First-principles data

Ba₂ZrPbO₆ (P4/mmm, no. 123), +1% uniaxial strain along [001] / GGA-PBEsol / volume 15.2 A^3/atom
LiLa₃MnO₇ (P2₁/m, no. 11) / PBE+U / volume 12.8 A^3/atom
GaAlN₂ (P3m1, no. 156), at 20 GPa / LDA / volume 9.9 A^3/atom
FePt₂Ni₉ (P4/mmm, no. 123) / GGA-PBE / a-axis lattice constant 3.623 Å / unit-cell parameter c 10.84 Å / density 11.38 g cm⁻³ / mean nearest-neighbour (NN) spacing 2.526 Å